Computed values

At the rSCAN level, rhombohedral ordered In0.4Al0.6As in R3m (remark: doubtful: it includes the strain energy of another functional's geometry) shows a formation energy per atom of -0.51 eV per atom.
At the r2SCAN level, HfZrSiTa in Pm shows a mean density of states in a window of roughly ±0.2 eV centred on EF of 0.842 states/eV per atom.
According to LDA, monoclinic CoNiGeSi in P21 (-0.5% biaxial strain in the (100) plane) has a cell volume per atom of 11.2 A^3/atom.
At the PET-OMAD-S (machine-learned potential) level, rhombohedral SnTiN2 in R-3m (remark: without LO-TO splitting) shows a highest Γ-point phonon frequency of 504 1/cm.